r²SCAN run on tetragonal GaHf₂Rh₄Sb (P4/mmm), along: 0 0 1 finished: ideal tensile strength in the [001] direction = 25.1 GPa, critical tensile strain εc at peak stress = 24 %